{"compound": "(100) monoclinic Pd5Au7 surface", "space_group": "C2/m", "system": "12.8 Å film", "method": "PBEsol", "density of electronic states g(E) within roughly 0.2 eV on either side of the Fermi level [states/eV per atom]": 0.603}
{"compound": "trigonal LaGaGe", "space_group": "P3m1", "system": "neutral germanium vacancy, 24-atom cell", "method": "MS2", "theoretical E_LUMO − E_HOMO [eV]": 0.000}
{"compound": "rhombohedral Ga15SeN16", "space_group": "R3m", "method": "PBEsol+D3(BJ)", "remark": "doubtful", "theoretical maximum gap around the Fermi energy [eV]": 0.407}
{"compound": "Pt4S3Se4Te", "space_group": "Cm", "system": "neutral Se-on-S antisite (site 1 of 3), 24-atom cell, from the pure elements", "method": "rVV10", "remark": "doubtful: it relaxed to a cell whose proportions differ from the given one's by over 8%", "E_f [eV]": 0.10}